Within PBEsol, V2Cr2C3 (C2/m) (+1.5% biaxial strain in the (001) plane, other dimensions held) is found to have a DOS within ~0.2 eV of EF of 0.674 states/eV per atom, an energy difference ΔE with respect to the unstrained lattice of 7.127 meV atom⁻¹ and an average of the two in-plane principal stresses (tension taken as positive) of 8.297 GPa.
ZrTaAu8 (Cmmm) was studied in PBEsol, where its DOS within ~0.2 eV of EF equals 0.490 states/eV per atom.
MnNi6Mg (P-6m2) was studied in PBEsol, where its DOS within ~0.2 eV of EF equals 1.043 states/eV per atom, its spin polarisation near the Fermi level equals -36.56 % and its maximum local spin moment equals 3.049 Bohr magnetons.
Within r²SCAN+rVV10, Nb5W4Ta (P4/mmm) is found to have a DOS within ~0.2 eV of EF of 0.809 states/eV per atom.
PbSnGePAs (P1) was studied in r²SCAN+rVV10, where its DOS within ~0.2 eV of EF equals 0.157 states/eV per atom.
Within vdW-DF-cx, RhPdNi2Ge2 (P4mm) (uniaxial strain ∥ [100]: -0.75%) is found to have a DOS within ~0.2 eV of EF of 0.396 states/eV per atom.
Within OFR2, Hf4Cr2IrRh (P4/mmm) is found to have a DOS within ~0.2 eV of EF of 0.646 states/eV per atom, a spin polarisation near the Fermi level of -58.88 % and a maximum local spin moment of 1.249 Bohr magnetons.
SnNS3 (R-3) (uniaxial [11-20] strain of -3.6%, laterally clamped) was studied in vdW-DF-cx, where its DOS within ~0.2 eV of EF equals 0.220 states/eV per atom.